clean Ru(0001), reaction HfCp(NMe2)3 → Hf(C5H5)(NMe2)2* + NMe2* (HfCp(NMe2)3 = (cyclopentadienyl)tris(dimethylamido)hafnium) at a full inhibitor layer of thiophene (bound by thiophene → C4H4S*; 2.5 per nm²), at a gas pressure of 10 Pa, in a 1.57 nm² simulation cell | transition-state theory on r2SCAN+rVV10 (remark: not checked against measurements; with estimated vibrations) | lg(A/s⁻¹) for the forward reaction of the adsorbed reactant, T = 250 °C 8.4 | log10 k_fwd (k_fwd in s⁻¹, adsorbed reactant) at 250 °C -11.8
all-amorphous HfO2-on-SiO2 stack, Hf atom (bonded to 5 O at 1.94 to 2.24 Å and 1 Si at 2.86 Å; 2.0 Å from the defect's centre; 1.2 Å into the amorphous HfO2 from the interface) at an O vacancy (charge 0; 0.3 Å into the amorphous HfO2 from the interface) in a stack | r2SCAN ΔSCF on HSE06 geometries (remark: atoms' shifts narrowly missed their lab check; one small model of the interface; the frozen core made Hf's shifts 21% too large in test molecules) | ΔBE (Hf 4f, same atom, with defect minus without) -0.16 eV
surface-fluorinated monoclinic HfO2(-111) (F coverage: 18.3 atoms/nm²), reaction Hf* + F* + Zn(C2H5)2(g) → Hf(C2H5)* + ZnF(C2H5)(g) at a top Hf atom (originally bonded to already come out onto the surface, 6.3 Å from its site, and has 6 F), 1.31 nm² supercell with the surface rebuilt | ωB97M-V//r2SCAN+rVV10 (remark: not checked against measurements; the surface has many rebuilt forms, and lower ones may exist; the surface is metastable, as it has a lower form) | reaction energy of the ligand's uptake 1.06 eV
amorphous Al2O3 with 7.2×10¹⁴ OH/cm², reaction O-H* + Ru(tmm)(CO)3 → O-Ru(CO)3(tmm·H)* (Ru(tmm)(CO)3 = tricarbonyl(trimethylenemethane)ruthenium) at a full inhibitor layer of ethanol (bound by EtOH + OH* → C2H5O* + H2O; 5.4 per nm²), less one molecule per cell,, at a gas pressure of 10 Pa, in a 1.11 nm² simulation cell | transition-state theory on r2SCAN+rVV10 (remark: not checked against measurements; one patch of a glass that a learned potential made; the product can fall back, so it assumes a further step that takes 1 s; the slab has a lower form; with estimated vibrations) | log10 of the site-normalised net rate (s⁻¹) at 150 °C, parallel reactions not considered -34.8 | log10 of the site-normalised net rate (s⁻¹) at 250 °C, parallel reactions not considered -30.9 | log10 of the site-normalised net rate (s⁻¹) at 350 °C, parallel reactions not considered -28.2